First-principles data

DFT (LDA) predicts that Cs2PdPt2Se4 [Fmmm] has a formation energy of -0.72 eV per atom.
r2SCAN+rVV10 predicts that a neutral Ge vacancy (next to 2 Ge and 2 Si) in Si5Ge4Sn [Imm2] (50-atom cell, from the pure elements) (remark: doubtful: it includes the strain energy of another functional's geometry) has a defect formation energy of 3.47 eV.
DFT-PBEsol predicts that NaAgAu2F8 [I422] has a bulk elastic modulus of 42 GPa.
DFT (r2SCAN) gives Pd3In(111) surface [Pm-3m] (9.1 Å film) a density of states N(E) averaged over approximately E_F ± 0.2 eV of 0.709 states/eV per atom.
DFT (LDA) gives cubic LaOF(110) surface [F-43m] (6.1 Å film) (remark: doubtful: it includes the strain energy of another functional's geometry) a surface energy per unit area of 1.04 J m-2.
PBE+D3(BJ) predicts that a Ga dopant on a Sn site (GaSn) (site 1 of 2) in MgZnSn4O10 [Amm2] (1 in 12) (remark: doubtful: it includes the strain energy of another functional's geometry) has a substitution energy of 1.20 eV.
DFT-PBEsol predicts that a neutral vacancy on the Te sublattice (VTe) in a sheet of HfSeTe (under +2% of biaxial strain in its plane, 36-atom cell) (remark: doubtful) has a work function φ of 4.70 eV.
DFT (r2SCAN) predicts that a neutral Pb-on-Sn antisite in PbSnTe2 [Cmmm] (under -1% of biaxial strain in the (110) plane ({100} on the underlying cubic axes), 32-atom cell, from the pure elements) (remark: doubtful: it includes the strain energy of another functional's geometry) has a defect formation energy of -0.43 eV.
r2SCAN+rVV10 predicts that antifluorite Mg2Sn(111) surface [Fm-3m] (11.8 Å film) has an electron affinity of 3.07 eV.
revPBE gives Zr2Mo2S7Br [P3m1] (middle pair) (remark: doubtful: it includes the strain energy of another functional's geometry) a pairwise interaction energy ΔE_int (positive = repulsive) of 1.179 eV.
HSE06@PBE gives a sheet of InGaSe2 [R3m] (2 layers) (remark: doubtful) an ionization energy of 6.07 eV.
DFT (LDA) predicts that Se substituting for Cl in SrBiO2Cl [Cmcm] (25% Se) has a total spin moment per cell of 1 μB and a highest spin moment of any atom of 0.290 μB.
MEAM (force field) gives MnFe3 [Cmmm] an average volume per atom of 11.9 Å^3/atom.
DFT-PBE gives a F dopant on an O site (FO) (site 2 of 4) in Li4SiO4 [P-1] (1 in 16) a calculated largest eigenvalue gap in the neighborhood of the Fermi level of 4.363 eV and a calculated HOMO-LUMO energy gap ΔE_HL of 0.000 eV.
DFT (LDA) gives a sheet of Sn5ZnO6 [Pm] (2 layers) (remark: doubtful) an ionization energy of 4.60 eV.
DFT-PBEsol gives IrNi2CuPtAl5 [Cm] an average nearest-neighbor distance around Cu (CN = 10) of 2.568 Å and an average nearest-neighbor distance around Pt (CN = 10) of 2.603 Å.